dissociation of adsorbed IrCl(CO)3 to adsorbed IrCl(CO)2 and CO on the Ir(111) surface with C2H5 preadsorbed at a coverage of 3.9 nm⁻², surface cell area 1.03 nm² by optB88-vdW//rev-vdW-DF2 (remark: the same calculation in rev-vdW-DF2 missed its lab check on clean surfaces' barriers; the layer rearranges into a higher form than its reference, and a lower one may exist; an adsorbed state may be short-lived; it may split as it lands) → transition-state energy relative to the adsorbed reactant 0.34 eV
the reaction chd* → cyclo[CH2CHCHCHCHCH]* + H* on Ru(0001) precovered with 1.3 PhEt per nm², 1.59 nm² cell, PhEt: ethylbenzene, chd: 1,3-cyclohexadiene by rev-vdW-DF2 (remark: this method missed its lab check on clean surfaces' barriers; the top lies below the separated reactants or products) → transition-state energy relative to the adsorbed reactant -0.02 eV
reaction Rh(MeCp)(chd)* → Rh(cyclo[C(CH2)CHCHCHCH])(chd)* + H* on Rh(111) precovered with 7.6 CO per nm², 1.57 nm² cell, chd: 1,3-cyclohexadiene by optB88-vdW//rev-vdW-DF2 (remark: the same calculation in rev-vdW-DF2 missed its lab check on clean surfaces' barriers) → transition-state energy relative to the adsorbed reactant 0.43 eV, change in apparent activation energy relative to the clean surface, both measured from the gas phase -0.79 eV
reaction MoCp(CO)(NO)* → Mo(CO)(NO)* + (Cp)* on Mo(111) by r²SCAN+rVV10//rev-vdW-DF2 (remark: the same calculation in rev-vdW-DF2 missed its lab check; DFT didn't follow the whole path) → transition-state energy relative to the adsorbed reactant 1.19 eV
the reaction AlH(acac)* → AlH* + acac* on Al/Cu-terminated θ-CuAl2(101), acac: acetylacetonate by rev-vdW-DF2 (remark: this method missed its lab check) → transition-state energy relative to the adsorbed reactant 1.31 eV